Computed values

| Formula | Space group | Case | Functional | Theoretical Eg (direct) [eV] | experiment |
|---|---|---|---|---|---|
| Sc2Ge2Te5 | P-3m1, no. 164 | ε_biax = +2.4% in the (0001) plane | PBEsol | 0.720 | - |
| chalcopyrite CuGaSe2 | - | ε_biax = +1.6% in the (001) plane | PBEsol0 | 1.822 | unstrained CuGaSe2 (chalcopyrite, I-42d): band gap 1.7 eV (direct) |